{"formula": "HfInCuS4(001)", "sg": "Imma", "case": "slab: large", "xc": "the study of adsorption in HSE06+D4 (starting from r²SCAN+rVV10's structures)", "adsorption energy of CO by HSE06+D4 [eV]": -1.35}
{"formula": "CuGaSiTe4", "sg": "I-4", "case": "(100) surface, slab: large", "xc": "the study of adsorption in HSE06+D4 (starting from r²SCAN+rVV10's structures)", "adsorption energy of CO by HSE06+D4 [eV]": -0.77}
{"formula": "AlZnAsSe(11-20)", "sg": "R3m", "case": "slab: large", "xc": "the study of adsorption in HSE06+D4 (starting from r²SCAN's structures)", "adsorption energy of CO by HSE06+D4 [eV]": -0.66}
{"formula": "SiSe2(100)", "sg": "Fdd2", "case": "slab: large", "xc": "the study of adsorption in HSE06+D4 (starting from r²SCAN+D4's structures)", "adsorption energy of CO by HSE06+D4 [eV]": -0.06}
{"formula": "V14Ge7C8(0001)", "sg": "P-6m2", "xc": "the study of adsorption in HSE06+D4 (starting from r²SCAN's structures)", "adsorption energy of CO by HSE06+D4 [eV]": -0.49}
{"formula": "V3Cr2Sc3Co4O16(100)", "sg": "P21", "case": "slab: large", "xc": "the study of adsorption in HSE06+D4 (starting from r²SCAN's structures)", "adsorption energy of CO by HSE06+D4 [eV]": -1.41}
{"formula": "Be2GeSiP4(100)", "sg": "I-4", "case": "slab: large", "xc": "the study of adsorption in HSE06+D4 (starting from r²SCAN's structures)", "adsorption energy of CO by HSE06+D4 [eV]": -1.17}
{"formula": "Mg2HfS4", "sg": "Cmmm", "case": "(010) surface, slab: large", "xc": "the study of adsorption in HSE06+D4 (starting from r²SCAN+rVV10's structures)", "adsorption energy of CO by HSE06+D4 [eV]": -0.63}
{"formula": "PdBa2O3(001)", "sg": "Immm", "case": "slab: large", "xc": "the study of adsorption in HSE06+D4 (starting from r²SCAN's structures)", "adsorption energy of CO by HSE06+D4 [eV]": -0.67}
{"formula": "stannite-type GaZn2CuS4(101)", "case": "slab: large", "xc": "the study of adsorption in HSE06+D4 (starting from r²SCAN's structures)", "adsorption energy of CO by HSE06+D4 [eV]": -0.80}
{"formula": "NiNaRbAs2(110)", "sg": "Cmcm", "case": "slab: large", "xc": "the study of adsorption in HSE06+D4 (starting from r²SCAN's structures)", "adsorption energy of CO by HSE06+D4 [eV]": -0.33}
{"formula": "ScSbSe3", "sg": "Fdd2", "case": "(110) surface, slab: large", "xc": "the study of adsorption in HSE06+D4 (starting from r²SCAN+rVV10's structures)", "adsorption energy of CO by HSE06+D4 [eV]": -0.67}
{"formula": "chalcopyrite BeSiAs2(110)", "case": "slab: large", "xc": "the study of adsorption in HSE06+D4 (starting from r²SCAN's structures)", "adsorption energy of CO by HSE06+D4 [eV]": -0.92}
{"formula": "Al2ZnSiAs4(100)", "sg": "I-4", "case": "slab: large", "xc": "the study of adsorption in HSE06+D4 (starting from r²SCAN's structures)", "adsorption energy of CO by HSE06+D4 [eV]": -0.74}
{"formula": "AgY3F10(111)", "sg": "Fm-3m", "xc": "the study of adsorption in HSE06+D4 (starting from r²SCAN's structures)", "adsorption energy of CO by HSE06+D4 [eV]": -0.84}
{"formula": "PdSnS", "sg": "Pca21", "case": "(010) surface, slab: large", "xc": "the study of adsorption in HSE06+D4 (starting from r²SCAN+rVV10's structures)", "adsorption energy of CO by HSE06+D4 [eV]": -0.84}